* beta-Si3N4 (space group P63/m), interstitial Al, charge +3: PBEsol distance from Al to N (the 6 nearest N) 2.27 Å, stretching force constant between Al and N (the 6 nearest N) -1.6 eV/Å²